Formula	Case	Functional	Remark	Molecular adsorption energy (negative if bound) [eV]
a-SiO$_2$ slab with 4.1 surface OH per nm²	bis(cyclopentadienyl)dimethylhafnium adsorbed on a full inhibitor layer of butylphosphonic acid (bound by BuPO3H2 + OH* → PC4H10O3* + H2O; 3.4 per nm²), 1.45 nm² supercell	r²SCAN+rVV10	not checked against measurements; one patch of a glass that a learned potential made; the slab has a lower form	-0.83